According to r2SCAN meta-GGA, the (100) facet of tetragonal AsCuPdSbSr in P4/nmm, no. 129 (d_slab = 4.5 Å) has a work function of 4.09 eV.
At the r2SCAN+SOC level, the (100) surface of Ru2CuAl3 in P4/nmm (4.2 Å film) shows a work function of 4.55 eV.